Within HSE06+D3, monoclinic PdSeO$_3$ [P2$_1$/m, monoclinic] is found to have a magnetic moment of 0.00 μB per atom.
Within HSE06 hybrid DFT, tetragonal AlLaCaO$_4$ [I4mm, tetragonal] is found to have a calculated E$_g$ (direct) of 4.94 eV and a calculated band gap including spin-orbit coupling of 4.48 eV.
cubic AlGaAu [F$\bar{4}$3m, cubic] was studied in r2SCAN meta-GGA, where its volume equals 18.3 Å³ per atom.
triclinic GdGe39SbTe8Se31 [P1] was studied in r2SCAN meta-GGA, where its density equals 5.26 g/cm^3, its energy relative to competing phases equals 89 meV atom⁻¹ and its cohesive energy E$_c$ equals 3.35 eV atom⁻¹.